Calculated properties

1. hexagonal IrGa2 [No. 189]: r²SCAN E_f -0.39 eV atom⁻¹
2. monoclinic Ta2MoS5Se [No. 8], freestanding sheet, 1-layer-thick film: LDA (remark: doubtful: it includes the strain energy of another functional's geometry) E_f -1.06 eV atom⁻¹
3. tetragonal V5B2C [No. 140]: r2SCAN+D3(BJ) E_f -0.65 eV atom⁻¹
4. monoclinic CsK2Cr3Te6 [No. 12]: r²SCAN E_f -0.79 eV atom⁻¹
5. tetragonal CaYSe2F [No. 129]: GGA-PBEsol E_f -2.47 eV atom⁻¹
6. triclinic Mg3Zn3S5Se [No. 1]: MACE-MPA-0 (machine-learned potential) E_f -1.09 eV atom⁻¹
7. cubic Pb3CdS4 [No. 221]: LAK (remark: doubtful: it includes the strain energy of another functional's geometry) E_f -0.73 eV atom⁻¹
8. WSeTe [C2/m]: r2SCAN+rVV10 E_f -0.35 eV atom⁻¹
9. monoclinic La3Ag2Al4 [No. 12]: MS0 (remark: doubtful: it includes the strain energy of another functional's geometry) E_f -0.49 eV atom⁻¹
10. orthorhombic CoPTe [No. 61]: r²SCAN E_f -0.30 eV atom⁻¹
11. orthorhombic Fe5AgPt3Ni [No. 25]: GAM (remark: doubtful: it includes the strain energy of another functional's geometry) E_f -0.03 eV atom⁻¹
12. trigonal CaSnTeO6 [No. 149]: MACE-MPA-0+D3(BJ) (machine-learned potential) E_f -2.05 eV atom⁻¹
13. monoclinic SbNbO4 [No. 15]: WC (remark: doubtful: it includes the strain energy of another functional's geometry) E_f -2.08 eV atom⁻¹
14. tetragonal RbGdTe4 [No. 125]: GGA-PBEsol E_f -0.95 eV atom⁻¹
15. Ga6S6Te2Se [C2/m]: LDA (remark: doubtful: it includes the strain energy of another functional's geometry) E_f -0.51 eV atom⁻¹
16. rhombohedral Ag2MnSnBr6 [No. 148]: HSE E_f -0.85 eV atom⁻¹